Simulation summary

With r2SCAN, we obtain for rhombohedral Ca$_4$AgAu$_2$Bi (R-3m) a heat of formation of -0.75 eV per atom.
With SevenNet-0 (machine-learned potential), we obtain for rhombohedral ordered Cd$_{0.875}$Mg$_{0.125}$Se$_{0.125}$Te$_{0.875}$ (R3m) a modulus of rigidity (Hill average) of 10.35 GPa, a Young's modulus (Voigt–Reuss–Hill average) of 28.29 GPa, an elastic stiffness coefficient c$_{11}$ of 51.81 GPa, an elastic stiffness coefficient c$_{12}$ of 28.52 GPa, an elastic stiffness coefficient c$_{13}$ of 25.94 GPa and an elastic stiffness coefficient c$_{33}$ of 54.28 GPa.
With r2SCAN, we obtain for monoclinic InAl$_4$BN$_6$ (Cm) (remark: doubtful) an orientationally averaged effective hole mass (harmonic average) of 0.752 m0.
With PET-OMAD-S (machine-learned potential), we obtain for orthorhombic Pd$_3$ZnO$_6$ (Cmmm) a V/N of 10.9 Å³ per atom.
With PBEsol, we obtain for orthorhombic ZnGeAs$_2$ (zinc germanium diarsenide) (Pmm2) a theoretical E$_g$ of 0.00 eV. Measurements on ZnGeAs2 (chalcopyrite, I-42d) find a band gap of 1.15 eV (at Γ).
Calculations on rhombohedral BiAlO$_3$ (under biaxial strain of -1% in the (11-20) plane) with HSE06 yield a theoretical min. direct gap of 4.069 eV.
Calculations on trigonal ordered WS$_{0.5}$SeTe$_{0.5}$ (P3m1) (under biaxial strain of +1.6% in the (0001) plane) with HSEsol yield a theoretical min. direct gap of 1.047 eV.
Calculations on La2Pd2Ag (Cmmm) with r2SCAN yield a V/N of 24.6 Å³ per atom.
Calculations on tetragonal Zn$_2$SnO$_4$ (dizinc stannate) (I-42d) (at 2.5 GPa) with SevenNet-l3i5 (machine-learned potential) yield a V/N of 12.8 Å³ per atom.
Calculations on trigonal Ca$_3$Au$_2$Zn$_2$Sb$_4$ (P-3m1) (under biaxial strain of +1.2% in the (0001) plane) with HSE06 yield a theoretical E$_g$ of 0.00 eV.
With BLYP, we obtain for Mg4ScSe5 (I4/mmm) a near-Fermi-level density of states (DOS, window half-width ≈ 0.2 eV) of 0.261 states/eV per atom.
With PBEsol, we obtain for hexagonal TaAl$_2$C$_2$ (P6$_3$/mmc) a theoretical E$_g$ of 0.00 eV.
Calculations on monoclinic NiGe (nickel monogermanide) (C2/m) (under biaxial strain of +1% in the (001) plane) with LDA yield a near-Fermi-level density of states (DOS, window half-width ≈ 0.2 eV) of 0.414 states/eV per atom.
With HLE16, we obtain for tetragonal AgCuAlInTe$_4$ (I-4) a theoretical E$_g$ of 0.81 eV.
With MS0, we obtain for rhombohedral ordered In$_{0.25}$Ga$_{0.75}$S (R3m) (at 4 GPa) an orientationally averaged effective hole mass (harmonic average) of 0.383 m0.
With PBEsol, we obtain for monoclinic CsK$_2$Ag$_3$C$_6$ (C2/m) a V/N of 25.7 Å³ per atom.
Calculations on VRuCoCd (P4mm) with PBEsol yield a lowest ω$_{opt}$(Γ) (< 0 if imaginary) of 119.9 cm^-1.
Calculations on trigonal LiCaLuF$_6$ (P3) (uniaxially strained by -0.8% along [1-100]) with PBEsol yield an energy difference ΔE with respect to the unstrained lattice of 0.308 meV atom⁻¹ and a uniaxial stress (+ tensile, − compressive) of -0.736 GPa.
Calculations on tetragonal Pu$_3$Sn (P4mm) with r2SCAN yield a net magnetization of 0.00 μB per atom.
With r2SCAN, we obtain for tetragonal TaZnTl$_2$ (P4/mmm) a theoretical E$_g$ of 0.00 eV.
With PBEsol, we obtain for tetragonal Ti$_2$Fe$_2$RhPdAl$_2$ (P-4m2) a cell parameter a of 4.200 Å, a c of 5.958 Å, a ρ of 7.436 g/cm^3 and a mean nearest-neighbour (NN) spacing of 2.565 Å.
Calculations on orthorhombic ordered In$_{0.25}$Al$_{0.75}$P$_{0.75}$Sb$_{0.25}$ (Pmm2) with r2SCAN yield an electron effective mass of 0.30 m0.
With r²SCAN+D3(BJ), we obtain for monoclinic C$_4$Se$_6$ (P2$_1$/c) (at 2 GPa) (remark: doubtful) an orientationally averaged effective hole mass (harmonic average) of 0.702 m0.
With AM05, we obtain for tetragonal Cd$_4$AgAl$_3$ (P4/mmm) a heat of formation of 0.05 eV per atom.
With RPA@PBEsol, we obtain for tetragonal Pt$_5$CuZn$_4$ (P4/mmm) (remark: doubtful: it includes the strain energy of another functional's geometry) a heat of formation of -0.54 eV per atom.
Calculations on trigonal SnPt$_2$S$_3$Se$_3$ (P3m1) (under biaxial strain of -2.4% in the (0001) plane) with r²SCAN+D3(BJ)-ATM yield a V/N of 21.4 Å³ per atom.
With HISS, we obtain for triclinic C$_{10}$H$_{18}$Br$_2$N$_4$S$_2$Sn (P-1) (uniaxially strained by -1.2% along [010]) (remark: doubtful: the cell's symmetry or starting geometry may have kept it from a lower structure) a theoretical min. direct gap of 4.930 eV and an orientationally averaged effective hole mass (harmonic average) of 2.642 m0.
Calculations on tetragonal CdHfN$_2$ (I4$_1$/amd) with HSE06 yield a theoretical E$_g$ of 1.61 eV.
With PET-OMat-S (machine-learned potential), we obtain for Nb4ZnAlC2 (P-6m2) (remark: without LO-TO splitting) a top zone-centre optical mode of 634 cm^-1.
Calculations on rhombohedral Cd$_3$SnZnSe$_5$ (R3m) with HSE06 yield a theoretical E$_g$ of 0.00 eV.
Calculations on triclinic C$_7$H$_5$NS$_5$ (P-1) (-1.5% strain along [100], no Poisson relaxation) with HISS yield a theoretical min. direct gap of 2.075 eV and an orientationally averaged effective hole mass (harmonic average) of 1.322 m0.
Calculations on perovskite potassium tantalum oxide (initialized in Pm-3m symmetry) with SevenNet-0+D3(BJ) (machine-learned potential) yield a bulk modulus K of 191 GPa. In the lab, it shows a bulk modulus of 235 GPa (cubic perovskite, adiabatic).